At the DFT (r2SCAN) level, a complex of substitutional Hf on the Ga site and substitutional Be on the Ga site in β-Ga₂O₃ (charge state 0, at two Ga sites coordinated by 6 O at 1.94–2.08 Å and 4 O at 1.84–1.87 Å, respectively) (remark: such values missed their lab check) shows an initial-state O 1s core-level binding energy shift relative to the pristine crystal for an atom 0.9 Å from the defect center of -0.29 eV, an initial-state O 1s core-level binding energy shift relative to the pristine crystal for an atom 1.9 Å from the defect center of -0.43 eV, an initial-state O 1s core-level binding energy shift relative to the pristine crystal for an atom 2.4 Å from the defect center of 0.29 eV, an initial-state O 1s core-level binding energy shift relative to the pristine crystal for an atom 2.5 Å from the defect center of 0.26 eV, an initial-state O 1s core-level binding energy shift relative to the pristine crystal for an atom 2.8 Å from the defect center of -0.67 eV and an initial-state O 1s core-level binding energy shift relative to the pristine crystal for an atom 2.9 Å from the defect center of -0.66 eV.
At the HSE06-D3(BJ)//r2SCAN+rVV10 level, the etch step (*Si)Si(OH)3 + OH(g) → *Si• + Si(OH)4(g) (OH• breaking the last Si-Si back bond; once the site has reacted with 2 H2O) on Si(110) capped by a monolayer of H, one on each topmost Si (surface area of 1.25 nm² per cell) (remark: not checked against measurements) shows a ΔE_rxn (separated reactants → separated products) of -4.18 eV.
At the hybrid DFT (HSE06) level, Sc on Hf's site next to interstitial H in monoclinic HfO2 [P21/c] (in its lowest form at each charge) (remark: not checked against measurements) shows a minimum principal component of the elastic dipole tensor for q = 0 (positive = expansive) of -2.1 eV, a median of the three elastic dipole tensor eigenvalues for the defect with charge 0 (positive when the crystal tends to expand) of -0.2 eV and a P1 in the 0 charge state (elastic dipole principal values ordered P1 ≥ P2 ≥ P3, positive for dilatation of the crystal) of 3.2 eV.
At the RPBE//rev-vdW-DF2 level, the reaction CH2CHNH2* → CHCHNH2* + H* on Al-terminated NiAl(100) shows a forward activation barrier from the adsorbed reactant of 1.42 eV and an energy of the activated complex relative to the reactant in the gas phase of -0.32 eV.
According to RPBE//rev-vdW-DF2, the reaction NH3* + F* → NH2* + HF* on Al-terminated Ni2Al3(10-11) (remark: not checked against measurements) has a reaction energy with each species adsorbed separately of 1.20 eV.
At the optB88-vdW//rev-vdW-DF2 level, CH₃C(O)CHCCH* dissociation into CH₂C(O)CHCCH* + H* on ScSi(010) (Sc/Si termination, c < a < b setting) (remark: the same calculation in rev-vdW-DF2 missed its lab check) shows a forward activation barrier from the adsorbed reactant of 1.02 eV.
According to ωB97M-V/C-PCM//B3LYP-D4, the aqueous cleavage of the Si-Sb bond of Si(OH)3-SbH2 (a cluster model of antimony-doped silicon) by water (microsolvated by 3 additional waters, in pure water, associative channel) (remark: this method missed its lab check) has a Gibbs free energy of the reactant complex relative to the separated reactants at 25 °C of 13.1 kJ mol⁻¹, a Gibbs free energy change at 25 °C from the separated reactants to transition state 1 (Si-O bond-forming step) of 55.6 kJ mol⁻¹, a G(first intermediate, adduct) − G(separated reactants) at 25 °C of 57.8 kJ mol⁻¹, a relative Gibbs energy of TS2 (Si-Sb cleavage and H transfer, 25 °C, separated reactants = 0) of 58.6 kJ mol⁻¹, a ΔG of the second intermediate vs. separated reactants (bond broken, new group bound to the center, 25 °C) of 32.6 kJ mol⁻¹ and a G(TS3, H transfer) − G(isolated reactants) at 25 °C of 30.9 kJ mol⁻¹.
According to DD-PBE0 on HSE06 geometries, a complex of substitutional Zr on the Al site and substitutional Zr on the Al site in w-AlN (charge -1, spin 1/2, about Cs symmetry, nucleus: N with 3 Al at 1.83 to 1.87 Å and 1 Zr at 2.12 Å, 2.12 Å from the atom with the most spin, mean of 2 alike) has an isotropic part of the nitrogen-14 hyperfine tensor of 0.73 MHz, an axial part b of the ¹⁴N hyperfine interaction (A∥ = a_iso + 2b) of 1.22 MHz, a ¹⁴N nuclear quadrupole coupling constant of -0.91 MHz and a net spin within the atom's Voronoi cell of 0.037 electrons.
According to rev-vdW-DF2, CH2NH2 adsorbed on Pt(111) has a net adsorbate charge (Bader partitioning of the electron density) of 0.21 e, a work function change upon adsorption at one adsorbate per 1.29 nm² of -0.95 eV and an ω_max of the adsorbate (harmonic) of 3429 1/cm.
According to HSE06-D3(BJ)//r2SCAN+rVV10, the reaction O-Sb(OEt)2* + Se(SiMe3)2 → O-Sb(OEt)(Se(SiMe3))* + SiMe3(OEt) (ligand swap with a co-reactant; following O-H* + Sb(OEt)3 → O-Sb(OEt)2* + EtOH; the grafted Sb is bonded to one O of the surface) on α-cristobalite SiO2(101) with 4.9 single silanols per nm² (1.63 nm² cell) (remark: not checked against measurements; includes a rearrangement after desorption) has an effective energy barrier including the desorption step (largest climb from any state to any later state) of 1.13 eV.
According to r2SCAN+rVV10, the reaction Si-O + HF → Si-F + H-O of one molecule with one Si-O bond in a-La₂Si₂O₇ (local geometry of one site picked for a low-energy final state: 1.64 Å bond from the attacked Si (4 O ligands) to the leaving O (bound to 1 Si and 2 La, angles to the bond 96° and 108°)) (remark: a learned potential made the glass; other bonds change too; the highest of 2 saddles; rough, as the saddle's unstable mode wasn't resolved; a higher saddle may lie on the way) has a zero-point correction to ETS, with the free gas and the empty glass as reference of 0.09 eV.
At the RPBE on r2SCAN geometries level, In impurity in NZr [Fm-3m] (chemical-potential range limited by precipitation of the pure elements or by vacancies forming spontaneously, without other compounds as competing phases) (remark: not checked against measurements) shows an equilibrium interstitial diffusion activation energy Q in the Zr-rich limit, measured from its lowest-energy site of 9.76 eV and an equilibrium interstitial diffusion activation energy Q in the N-rich limit, measured from its lowest-energy site of 11.73 eV.
At the DFT (PBEsol) level, the band of the twist of NH2 bonded to Hf and Si (one mode per cell) at the reacting site after the step N-H* + HfCl4 → N-HfCl3* + HCl on amorphous Si₃N₄ with 4.3 NH₂/nm² and 4.3 NH/nm² (in-plane cell area of 1.2 nm²) (remark: not checked against measurements; one small patch, and a learned potential made the glass; the product may have lower forms) shows an infrared band strength per cell for out-of-plane polarisation of 1.6 km/mol.
At the PW6B95-D3(BJ)//ωB97X-D3(BJ) level, the gas-phase complex formed between HfI₄ and (CH₃)₂NNH₂ before protolysis releases HI and leaves Hf(CH₃N(CH₃)NH)I3 (total electron spin 0) (remark: not checked against measurements) shows an enthalpy relative to the separated reactants at 298 K of -102.5 kJ mol⁻¹.
At the r2SCAN ΔSCF level, an O atom (neighbours Zn at 1.91 Å (which has 4 O), Zn at 2.00 Å (5 O), In at 2.11 Å (6 O), Zn at 2.40 Å (5 O)) in non-crystalline In-Zn oxide of metal composition In:Zn = 1:2 (no defects, quench #3) (remark: not checked against measurements; a learned potential made the glass) shows an O 1s BE shift vs. mean O BE of the defect-free film of -0.84 eV.
According to BEEF-vdW on rev-vdW-DF2 geometries, an ordered monolayer of the aminosilane C14H16F17NSi (O-H* + R-SiMe2(NMe2) → O-SiMe2R* + HNMe2, R = 1H,1H,2H,2H-perfluorodecyl) on 4H-SiC(0001), with one OH on each top Si atom (remark: this kind of calculation missed its lab check; on the hexagonally stacked one of this polytype's two terraces; at one density or more, the reference surface relaxed to a lower form) has a packing density with the lowest energy per molecule among 2.04, 2.44 and 3.05 of 2.04 molecules/nm².
At the ωB97M-V/SMD//B3LYP-D4 level, the first intermediate in the aqueous cleavage of the Si-Si bond of SiH(OSiH3)2-SiH3 (a cluster model of silicon's native oxide) by F⁻ with NH4⁺ (3 further explicit waters, etchant at 1 mol/L, its parts already together, associative path; at this point: adduct) shows a WBI(Si–Si_leaving) of 0.92, a central Si atomic charge (IAO) of 1.24 e, a q_IAO(leaving Si) of 0.30 e and a Wiberg bond order of the new Si–F bond of 0.41.
At the RPBE//rev-vdW-DF2 level, H₂ adsorbed on a MnP-type RhSi(011) slab (axes b < a < c), Si-terminated and precovered with 12.6 Si per nm² (in-plane cell area 1.58 nm²) (remark: the same calculation in rev-vdW-DF2 missed its lab check on clean surfaces; the search may have missed a lower arrangement of the layer) shows an adsorption energy ΔE_ads (exothermic negative) of 0.02 eV and a change in adsorbate binding energy from the clean surface (positive = weakened, negative = strengthened) of 0.01 eV.
At the PBEsol ΔSCF on r2SCAN+rVV10 geometries level, an N atom (bonded to 2 C and Ga; accepting an H bond from O) of intact adsorbed Ga(NMe2)3 on InGaZnO₄ (amorphous, 6.9 surface OH per nm²) (adsorption density 0.86 nm⁻²) (remark: not checked against measurements; one small patch, and a learned potential made the glass; the surface is metastable, as it has a lower form; a bond of the surface opens) shows a core-level N 1s binding-energy shift (relative to N bonded to 2 C and Ga in gaseous Ga(NMe2)3) of -0.22 eV.
According to DFT (r2SCAN), Al₃Sc [Pm-3m] (L1₂, (001) plane, [110] shear direction, other stresses zero) (remark: not checked against measurements; approximate; only a few wavevectors were tested) has an ideal strength (true stress, limited by phonon instability) of 11.9 GPa and an engineering shear strain γ at first instability of 21.2 %.
According to r2SCAN+rVV10, polar orthorhombic (Pca21) ZrO2 with Mg on 6.25% of the cation sites and compensating vacancies on 3.12% of the O sites ((001) film at +2% biaxial strain, one quasi-random Zr30Mg2O62 cell, lowest unconstrained path found for polarization reversal in 32 formula units) (remark: not checked against measurements) has a ferroelectric switching barrier of 10.9 meV per formula unit.
At the r2SCAN+rVV10 level, the reaction NH2* + HCOOH → O2CH* + NH3 (surface group's replacement) on GaN(10-10), with one NH2 on each top Ga and one H on each top N (0.99 nm² cell) (remark: the saddle covers only a later part of the step) shows a TS bond length of the new H-N bond of 1.01 Å, a TS bond length of the new Ga-O bond of 2.37 Å, a TS bond length of the scissile O-H bond of 2.22 Å and a TS bond length of the scissile Ga-N bond of 2.16 Å.
According to r2SCAN+rVV10//rev-vdW-DF2, the reaction Al(C2H5)2* + RuF5* → Al(C2H5)2F* + RuF4* on Al/Ru-terminated RuAl(110) (remark: this method puts whole depositions too far uphill; the energy of spin polarization is rev-vdW-DF2's; the slab's lower magnetic state isn't used) has a reaction energy with each species adsorbed separately of -1.57 eV.
According to DD-r2SCAN, a complex of substitutional Na on the Mg site and substitutional Ga on the Mg site in periclase (MgO) (charge-state-specific ground-state geometry) (remark: not checked against measurements) has an Ω_rel at q = 0 of 3.0 Å³, a minimum dE_f/dε over defect orientations for biaxial tensile strain in the (001) plane, charge state 0 of -50 meV/%, an upper bound over defect orientations of the formation energy change per unit tensile biaxial strain in the (001) plane, defect charge 0 of -41 meV/%, a strain derivative of the defect formation energy for uniaxial stress along [110] (tensile strain positive), charge state 0, minimum over defect orientations of -27 meV/% and a strain derivative of the defect formation energy for uniaxial stress along [110] (tensile strain positive), charge state 0, maximum over defect orientations of -12 meV/%.